Calculated properties

Task: estimate the PBEsol ΔSCF on HSE06 geometries result for an N atom (bonded to 3 Si at 1.76 to 1.80 Å; 5.1 Å from the defect's centre; 2.9 Å into the amorphous Si3N4 from the other interface) at an N vacancy (charge 0; spin moment 1 μB; 4.2 Å into the amorphous Si3N4 from the interface) in a stack of Si₃N₄/Si(111) stack (remark: atoms' shifts narrowly missed their lab check; one small model of the interface; atoms move off their sites).
Answer: initial-state part of the N 1s shift (relative to the mean line inside the amorphous Si3N4 without the defect) 0.51 eV and final-state (screening) part of the N 1s shift (relative to the mean line inside the amorphous Si3N4 without the defect) -0.40 eV

Task: estimate the PBEsol ΔSCF on HSE06 geometries result for an N atom (bonded to 3 Ga at 1.85 Å; 2.1 Å from the defect's centre; 3.5 Å into the GaN from the interface at the N face (000-1) of GaN) at a Ga vacancy (charge -2; spin moment 1 μB; 4.2 Å into the GaN from the interface at the N face (000-1) of GaN) in a stack of GaN(0001) with an overlayer of Al₂O₃ (remark: atoms' shifts narrowly missed their lab check; one small model of the interface; the glass has partly ordered).
Answer: initial-state part of the N 1s shift (relative to the same atom without the defect) -1.77 eV and final-state (screening) part of the N 1s shift (relative to the same atom without the defect) -0.28 eV